At the RPBE on r²SCAN+rVV10 geometries level, a shorted BaTiO3-based FeCAP (P4mm phase, (001) orientation) with Pt(001) electrodes (17 cation planes thick, ending in TiO2, fcc Pt strained to fit the film, abrupt single-domain model, with Hf in place of all the outermost cations at its top interface, polarized toward the top interface, reached by spontaneous reversal from the opposite polarity) (remark: the same calculation in HSE06 missed its lab check) shows an electron barrier (interface that the polarization points away from) of 0.31 eV, an electron barrier (interface that the polarization points toward) of 0.42 eV, a hole barrier (interface that the polarization points away from) of 1.61 eV and a hole barrier (interface that the polarization points toward) of 1.49 eV.
At the B3LYP-D4/C-PCM level, the aqueous cleavage of the Si-Ge bond of Si(GeH3)(OH)2-GeH3 (a cluster model of SiGe) by HF (no further explicit waters, etchant at 1 mol/L, direct path with no adduct) (remark: this method missed its lab check; ωB97M-V's barriers for Ge and SiGe are far above those from measured etch rates) shows a Gibbs energy rise at 25 °C (between the two points that set ωB97M-V's barrier) of 155.9 kJ/mol.
According to detailed balance with unit sticking on r²SCAN+rVV10//rev-vdW-DF2, CH3CH(CH3)NCH2* on Al-terminated NiAl(100) (remark: the same calculation in rev-vdW-DF2 missed its lab check on binding energies) has a log10 of the desorption rate constant in s⁻¹ (200 °C) of -12.8, a log10 of the desorption rate constant in s⁻¹ (300 °C) of -7.4 and a log10 of the desorption rate constant in s⁻¹ (400 °C) of -3.7.
At the HSE06 ΔSCF on r²SCAN+rVV10 geometries level, a surface O atom (bonded to 2 Zr, and to P of the adsorbate; 0.2 Å above the adsorbate-free surface's top heavy atom) beside reacted PCl3 (split into Cl2P (on O and Zr) and Cl (on Zr)) on ZrO2(-111) (monoclinic, clean surface) (coverage 0.75 × 10¹⁴ cm⁻²) (remark: its lab check passed, but had no case like this; other products may be lower) shows a core-level O 1s binding energy (from the vacuum level of the adsorbate-free surface, calibrated to one measured line) of 537.28 eV and a core-level O 1s binding-energy shift (relative to the substrate's own line) of 2.11 eV.
According to ωB97M-V//ωB97X-D3(BJ), the reactant complex (RC) for Sb(N(CH3)2)3 + Cl → Sb(CH3NCH2)(N(CH3)2)2 + HCl, a gas-phase abstraction (doublet spin state) (remark: not checked against measurements) has an enthalpy at 298 K relative to the separated reactants of -163.4 kJ/mol.
At the LDA level, perovskite SrTiO3 with 4 Sr replaced by Ba in a supercell of 8 formula units (one quasi-random cell, (110) film clamped to the lattice of SrRuO3, space group Ama2, pseudocubic axes a ≤ b, single domain at 0 K and fixed strain) (remark: the same calculation in r2SCAN+rVV10 missed its lab check; functionals give different space groups; for one orientation of the dopants; seems to include a switch that may be irreversible; the cell is polar, so this may be a frozen ferroelectric's response; omits the quantum motion that keeps real SrTiO3 non-polar) shows a permittivity between fields of ±1 MV/cm (normal to the film) of 304, a polarization induced by 1 MV/cm (normal to the film, in the stiffer sense) of 8.29 μC/cm² and an energy density stored at 1 MV/cm (normal to the film, in the stiffer sense) of 3.60 J/cm³.
According to r²SCAN+rVV10//rev-vdW-DF2, ScCl3 adsorbed on Sc/Si-terminated ScSi(010) (axes c < a < b) (remark: the same calculation in rev-vdW-DF2 missed its lab check) has an adsorption energy (negative if bound) of -4.23 eV and a formation energy (against Sc(s), HCl(g) and H2(g)) of -8.76 eV.
According to rev-vdW-DF2//r²SCAN+rVV10, bare SrO-terminated tetragonal SrTiO3(001) after adsorption of 14.9 HCl per nm² (surface area of 1.21 nm² per cell) (remark: a lower structure may exist; a rebuilt layer, which a real surface needn't reach) has a shift of the vacuum level from the unmodified surface (against the potential deep in the slab) of 4.04 eV.
At the binary-encounter-Bethe (BEB) theory on G0W0 levels//ωB97X-D3(BJ) level, gaseous RhH(PF3)4 (name: hydridotetrakis(trifluorophosphine)rhodium) (remark: not checked against measurements) shows an electron-impact ionization rate coefficient (Maxwellian electrons, kT = 2 eV) of 3.6e-16 m³/s, an electron-impact ionization rate coefficient (Maxwellian electrons, kT = 3 eV) of 3.1e-15 m³/s, an electron-impact ionization rate coefficient (Maxwellian electrons, kT = 5 eV) of 2.3e-14 m³/s and an electron-impact ionization rate coefficient (Maxwellian electrons, kT = 10 eV) of 1.4e-13 m³/s.
According to LAK on r²SCAN+rVV10 geometries, I-substituted 2H-MoSe2 (P63/mmc, 6.25% of the Se sublattice, 2.0×10²¹ dopants/cm³) (bulk layered structure, periodically repeated neutral impurities, r2SCAN+rVV10 lattice of the pure host, spin-orbit coupling not included) (remark: not checked against measurements; its carriers are neither clearly free nor bound) has a magnetic moment per dopant of 0.88 μB, a magnetic moment on I of 0.04 μB and a magnetic moment on I's neighbors of 1.00 μB.
At the r2SCAN level, an O atom (neighbours Ga at 1.93 Å (which has 4 O), In at 2.08 Å (5 O), In at 2.23 Å (6 O); 1.95 Å from the defect) at an O vacancy (charge +2; the missing O was bonded to 3 In and 1 Zn; nearest metals In at 2.1 Å, In at 2.4 Å, In at 2.7 Å, Zn at 2.8 Å and Zn at 3.4 Å) in amorphous In-Ga-Zn-O (In:Ga:Zn = 2:1:3) (remark: not checked against measurements; a learned potential made the glass; includes a lasting rearrangement of the glass; without the cell's charged background, about 0.2 eV higher per unit of positive charge; with the core hole its sign may differ) shows an initial-state O 1s binding-energy shift (relative to its element's mean in the defect-free film) of 0.55 eV and an initial-state O 1s binding-energy shift (relative to the same atom without the defect) of 0.61 eV.
At the rev-vdW-DF2 on r²SCAN+rVV10 geometries level, the reaction Sn-O + H2 → Sn-H + H-O of one molecule with one Sn-O bond in amorphous SnO2 network (at one typical bond) (remark: barely checked against measurements; a learned potential made the glass; probably about 0.2 eV too low, to judge by coupled cluster on molecules; the search is unsure in glasses with a metal; reducing the cations instead may be far more favourable; many such bonds gave no path; the attacked bond doesn't fully break) shows a transition-state energy (relative to the free gas and the empty glass) of 2.08 eV.
According to LAK on r²SCAN geometries, a Ga atom (bonded to 5 O; 3.72 Å from the defect) at an O vacancy (charge 0; the missing O was bonded to 2 In and 2 Ga; nearest metals Ga at 1.5 Å, In at 1.8 Å, In at 2.2 Å, Ga at 2.5 Å and Ga at 3.7 Å) in amorphous In-Ga-O with In:Ga = 1:2 (remark: such values missed their lab check; a learned potential made the glass) has a quadrupole coupling C_Q of ⁷¹Ga of -15.0 MHz.
According to ωB97M-V//ωB97X-D3(BJ), the reactant complex of the gas-phase protolysis Ir(CH2CHCHCH2)Cp + HCOOH → Ir(CH2CHCHCH2)(HCOO) + CpH (singlet state) (remark: not checked against measurements) has an enthalpy at 298 K relative to the separated reactants of -39.8 kJ/mol.
At the harmonic transition-state theory on rev-vdW-DF2 level, the reaction SiH4* → SiH3* + H* on Si-terminated PtSi(011) (axes b < a < c) precovered with 10.1 F per nm² (1.58 nm² cell) (remark: this method missed its lab check on clean surfaces' barriers; the surface itself rearranges; the layer rearranges into a lower form than its reference; an adsorbed state may be short-lived; it may split as it lands; the layer has a lower arrangement that the search missed; counts from the reactant's rearranged layer; the top may be too high, as its layer is in a higher form than the reactant's; may include a further rebuilding of the surface; the barrier may be too low, as DFT didn't follow the whole path) shows a log10 of the forward rate constant in s⁻¹ (200 °C) of 1.2, a log10 of the forward rate constant in s⁻¹ (300 °C) of 2.7 and a log10 of the forward rate constant in s⁻¹ (400 °C) of 3.8.
According to LAK + Landauer transport, the contact between (111)-oriented fcc Ir and (010)-oriented FeB-type TiSi (lower crystal first, 15:3 ratio of surface cells, max. strain 1.3%, 8° between close-packed directions of adjacent crystals) (remark: the same calculation in r2SCAN missed its lab check on sharp joins of pure metals; an idealized interface) has a specific resistance of 4.54 fΩ m², a mean electron reflection probability (incident from the lower Ir) of 92.1 %, a mean electron reflection probability (incident from the upper TiSi) of 40.3 % and a Landauer conductance per area of 0.1460 ×10¹⁵ S/m².
At the HSE06 on r²SCAN+rVV10 geometries level, γ-InSe (R3m) with 6.25 % of the In atoms substituted by Si, i.e. 1.1×10²¹ Si per cm³ (bulk layered crystal, periodic neutral dopants, site beside 3 Se and 1 In (upper half of its layer, along z), undoped r2SCAN+rVV10 lattice, site symmetry 3m, no SOC) (remark: not checked against measurements; another form is close in energy, and other methods may prefer it; the sampled k-points may miss some valleys) shows a Fermi level above the conduction band edge (undoped host with as many electrons in jellium) of 0.896 eV.
At the HSE06 on r²SCAN geometries level, a Ga atom (bonded to 5 O; 3.94 Å from the defect) at interstitial H (charge -1; as a hydroxyl; nearest metals Zn at 2.5 Å, Zn at 2.5 Å, Zn at 3.3 Å, Zn at 3.4 Å and Zn at 3.6 Å) in amorphous Ga-Zn-O with Ga:Zn = 1:5 (remark: such values missed their lab check; a learned potential made the glass; it may ionize in a larger cell; metals trap two of the electrons, and in HSE06 such forms are almost never as stable as charge +1) shows a quadrupole coupling C_Q of ⁷¹Ga of 8.9 MHz.
According to PBEsol ΔSCF on HSE06 geometries, an O atom (bonded to 1 Ga at 1.88 Å and 3 Zn at 2.02 to 2.17 Å; 5.0 Å from the defect's centre; 5.8 Å into the amorphous InGaZn4O7 from the other interface) at an O vacancy (charge 0; 5.5 Å into the amorphous InGaZn4O7 from the interface) in a stack of a-HfO2 on a-InGaZn4O7 (remark: atoms' shifts narrowly missed their lab check; one small model of the interface) has a core-level O 1s binding-energy shift (relative to the mean line inside the amorphous InGaZn4O7 without the defect) of 0.16 eV, an initial-state part of the O 1s shift (relative to the mean line inside the amorphous InGaZn4O7 without the defect) of 0.06 eV and a final-state (screening) part of the O 1s shift (relative to the mean line inside the amorphous InGaZn4O7 without the defect) of 0.10 eV.
At the HSE06 level, Sn substituting for Y (Sn_Y) in cubic yttrium(III) oxide (space group Ia-3) (Y site with O coordination number 6 and average bond distance 2.28 Å, supercell moment 1 μB for charge 0, 0 μB for charge -1) (remark: one charge is never the lowest (negative U); the host also self-traps holes; such values missed their lab check) shows an emission width at 0 K (hole capture at charge -1) of 0.55 eV.
At the PBEsol on HSE06 geometries level, the vacancy–La complex (Vac_O–La_Hf) in hafnon (hafnium(IV) silicate) (charge -2, spin 1/2, about Cs symmetry, nucleus: La with 7 O at 2.32 to 2.62 Å, part of the defect, 3.41 Å from the atom with the most spin) (remark: hardly checked against measurements for such a metal; the isotropic part lacks core polarization) shows an isotropic ¹³⁹La hyperfine coupling a of -14.7 MHz and an axial ¹³⁹La hyperfine coupling b (A∥ = a + 2b) of -13.1 MHz.
At the r2SCAN level, the Si–C complex (Si_Ga–C_O) in monoclinic gallia (charge -1, at a 4-fold site of O and a 4-fold site of Ga, Cs symmetry) shows a mean distance from Si to 3 O neighbours (for the defect's Si) of 1.690 Å, a bond length C-Si (at the defect) of 1.763 Å and a net spin moment of 0 μB.
At the CCSD(T)//ωB97X-D3(BJ) level, the gas-phase dissociation LaCl2(NEt2) → LaCl2 + NEt2 (remark: not checked against measurements) shows a bond dissociation energy at 0 K of 3.84 eV.
According to r²SCAN molecular dynamics, one impact of a neutral 5 eV H atom on bare (100) face of Si0.5Ge0.5 reconstructed into a p(2×2) pattern of tilted dimers (normal incidence, impact parameters 0.80 Å to top-layer Ge and 1.81 Å to Ge at depth 1.5 Å, slab at 0 K, depth measured from the topmost host atom, positive inward) (remark: one trajectory, not a mean) has a depth of the projectile (at 0.3 fs) of -3.06 Å, a depth of the projectile (at 2.3 fs) of -2.43 Å, a depth of the projectile (at 4.2 fs) of -1.80 Å, a depth of the projectile (at 6 fs) of -1.16 Å, a depth of the projectile (at 7.7 fs) of -0.66 Å and a depth of the projectile (at 8.4 fs) of -0.59 Å.